DFT results

[r²SCAN+rVV10] a free-standing (101) film of 6 cation layers cut from tetragonal (P42/nmc) HfO2, indexed on a 3.6 × 3.6 × 5.2 Å cell, with 2 H2O taken up on each face, doped with 2 Y for Hf and 1 O vacancy per 45 Å² cell, dopants in the outermost cation layer at the face with the lower vacuum level before doping (remark: not checked against measurements; includes the doped film's leaving its phase): solution energy relative to bixbyite Y₂O₃ and monoclinic HfO₂ = -0.814 eV per Y